Computed values

SrGe7P10 in P1, no. 1 by DFT (PBEsol) -> bulk modulus B 47 GPa
K2NiF4-type ZrBa2O4, K on the Ba site (KBa) by the study of a defect in DD-RSH-CAM (with r2SCAN's lattice and size correction) -> EC − ED (DD-RSH-CAM) 4.52 eV, defect acceptor level above the VBM (DD-RSH-CAM) 1.72 eV, min(ET − EV, EC − ET) for the deepest defect level in DD-RSH-CAM 1.72 eV
InSb2S4I (20-3) in C2/m, no. 12 by DFT (r2SCAN) -> surface energy per unit area 0.11 J m-2
monoclinic TaLaO4 in P21/c, no. 14 by hybrid DFT (HSE06) -> computed direct gap Eg^dir 5.23 eV, computed band gap in the presence of spin-orbit coupling 5.07 eV, calculated density 7.79 g/cm³, energy above the lowest-energy combination of other phases -54 meV/atom
In2Mg3S6 in C2/m, no. 12 by hybrid DFT (HSE06) -> computed direct gap Eg^dir 2.60 eV, computed band gap in the presence of spin-orbit coupling 2.23 eV
SnSc2Te4 in C2/m, no. 12 by r2SCAN+rVV10 -> calculated density 5.35 g/cm³, energy above the lowest-energy combination of other phases 43 meV/atom, energy of cohesion 4.17 eV/atom
In7WSe20 in P1 by r2SCAN+rVV10 -> net magnetization 0.00 Bohr magnetons per atom
Bi2InSr (111) in P4/mmm, no. 123 by RPBE (remark: on (111), C next to Sr, O to In and Sr) -> ΔE‡(CO2* dissociation, RPBE) 1.67 eV, RPBE activation energy for CO2 dissociation from the gas phase 1.591 eV, CO2 dissociation TS energy (RPBE) 1.59 eV
MoCa3O6 in P21/c, no. 14 by hybrid DFT (HSE06) -> computed direct gap Eg^dir 4.00 eV
TlBS2 in R-3m, no. 166 by hybrid DFT (HSE06) -> computed band gap 2.42 eV
Co2Fe7 in P-3m1, no. 164 by OFR2 -> max. atomic moment 2.70 μ_B, spontaneous magnetization 2.44 T, unsigned degree of spin polarisation at EF 12 %, energy change from FM to the most stable non-FM ordering 100 meV per magnetic atom
Dy4PbTe3 in Cmmm, no. 65 by DFT (r2SCAN) -> bulk modulus B 63 GPa
InCa2PN4 (010) in Pmn21, no. 31 by DFT-LDA -> surface energy per unit area 1.14 J m-2
LiTa3O8 in P21/c by r2SCAN+rVV10 -> calculated density 8.31 g/cm³, energy above the lowest-energy combination of other phases -10 meV/atom, energy of cohesion 7.20 eV/atom
post-perovskite IrCaO3 by DFT (r2SCAN) -> formation enthalpy -1.90 eV/atom
Hf11N12 in P-1, interstitial P by DFT (r2SCAN) -> binding energy of a single interstitial P atom -3.62 eV, excess volume of the cell with one added P atom over the pristine cell 10.7 Å³, change in the cell's net magnetic moment due to a single phosphorus interstitial 0.00 μ_B
SrSi2B2O8 (01-1) in P-1, no. 2 by r2SCAN+rVV10 -> surface energy per unit area 1.02 J m-2
PtTi3C in Imma, no. 74 by DFT (r2SCAN) -> net magnetization 0.00 Bohr magnetons per atom
LiIn7Te4Se16 in I-4 by hybrid DFT (HSE06) -> computed band gap 0.00 eV
MnAs2O6 (0001) in P-31m, no. 162 by r2SCAN+U -> surface energy per unit area 0.96 J m-2
Cd5Te4S (11-20) in R3m, no. 160 by RPBE (remark: relaxed again to a volume 9% larger than its try's) -> C adsorption energy (RPBE) 4.87 eV
BiLiGe3Te5 in Cm, no. 8 by hybrid DFT (HSE06) -> computed band gap 0.95 eV
Nb2Hf2C3 (31-1) in C2/m, no. 12 by RPBE (remark: on (31−1), with the saddle 1.29 eV below the gas) -> RPBE activation energy for CO dissociation from the gas phase 0.00 eV
Cu2ZrP2 (10-11) in P-3m1, no. 164 by DFT (r2SCAN) -> surface energy per unit area 0.75 J m-2